At the ωB97M-V/SMD//B3LYP-D4 with 12 explicit outer waters and a learned potential's vibrations level, the aqueous conversion of [Co(OH)3(H2O)2]⁻ (trigonal bipyramidal, quartet) to [Co(OH)3(H2O)]⁻ (tetrahedral, quartet) (water in the balanced reaction taken as liquid) (remark: not checked against measurements; unsure by about 10 kJ/mol) shows a ΔG° at 25 °C of 4.0 kJ/mol.